Calculated properties

When the reaction O-H* + Ru(EtCp)2 → O-Ru(EtCp)* + EtCpH (Ru(EtCp)2 = bis(ethylcyclopentadienyl)ruthenium) at a full inhibitor layer of tris(dimethylamino)(methyl)silane (bound by SiMe(NMe2)3 + H* → SiC5H15N2* + C2H7N; 0.7 per nm²) on methylated amorphous SiO2 with 2.8 Si-CH3/nm² and 1.4 OH/nm² (model of SiOCH) (1.45 nm² cell) is calculated with ωB97M-V//r2SCAN+rVV10 (remark: not checked against measurements; one patch of a glass that a learned potential made; the slab may have a lower form), the saddle-point energy relative to the isolated reactants is 1.98 eV, the activation energy Ea referenced to the adsorbed state is 2.79 eV, the inhibitor-induced shift in transition-state energy (inhibited minus uninhibited surface, each at its best site) is 0.54 eV, the energy of the adsorbed products relative to the separated reactants is 1.12 eV and the reaction energy from the separated reactants to the separated products is 2.50 eV.